According to DFT (PBEsol), tetragonal KMnF3 in No. 140 (+3% uniaxial deformation along [001]) (remark: not the ground state) has a total magnetic moment per atom of 1.0 μB per atom.

At the DFT (r2SCAN) level, cubic Mo4MnGaSe8 in No. 216 shows a total magnetic moment per atom of 0.3 μB per atom.

According to optB88-vdW, monoclinic NbMn2Te6 in No. 12 (under biaxial strain of +1.6% in the (010) plane) has a total magnetic moment per atom of 0.5 μB per atom.

At the MN15-L level, Co2NiAl2 in R3m shows a total magnetic moment per atom of 0.6 μB per atom.

At the DFT (r2SCAN) level, orthorhombic Ag5Co2S4Br in No. 44 shows a total magnetic moment per atom of 0.0 μB per atom.

At the CAM-B3LYP level, MnRe2O8 in P-3m1 (remark: not the ground state) shows a total magnetic moment per atom of 0.5 μB per atom.

According to DFT (PBEsol), tetragonal CrHf2NbN4 in No. 119 has a total magnetic moment per atom of 0.4 μB per atom.

According to DFT (PBEsol), TiNiSi-type MnCoSi has a total magnetic moment per atom of 1.1 μB per atom.

At the DFT-LDA level, tetragonal Ni5Pd in No. 123 shows a total magnetic moment per atom of 0.5 μB per atom.

According to DFT (PBEsol), hübnerite (MnWO4) has a total magnetic moment per atom of 0.8 μB per atom.

At the DFT-LDA level, hexagonal W2Fe3P in No. 194 shows a total magnetic moment per atom of 0.2 μB per atom.

According to DFT-LDA, WCo2Rh in I4/mmm (at 5 GPa) has a total magnetic moment per atom of 0.0 μB per atom.

At the DFT (PBEsol) level, trigonal Ta2CrGe3C6 in No. 156 shows a total magnetic moment per atom of 0.1 μB per atom.

At the DFT (r2SCAN) level, trigonal MgMoF6 in No. 163 shows a total magnetic moment per atom of 0.2 μB per atom.

According to r2SCAN-L, trigonal Sr3NiSb2O9 in No. 164 has a total magnetic moment per atom of 0.1 μB per atom.

According to DFT (r2SCAN), MnFe2Pd2Ni7 in Pmm2 has a total magnetic moment per atom of 1.3 μB per atom.